1. ScAu8Ga2 (space group C2/m), (001) surface, 6.5 Å film: PET-OMat-S (machine-learned potential) surface energy 0.65 J/m²
2. YTiNbIr2 (space group I-4m2), (100)-oriented surface, 8.6 Å thick layer: r²SCAN+SOC surface energy 2.05 J/m²
3. La2NBi (space group P4/nmm), (100)-oriented surface, 11.9 Å thick layer: PET-OMat-S (machine-learned potential) surface energy 0.70 J/m²
4. Y2Pd2Au (space group P4/mbm), (100)-oriented surface, 3.7 Å thick layer: PET-OMAD-S (machine-learned potential) surface energy 1.27 J/m²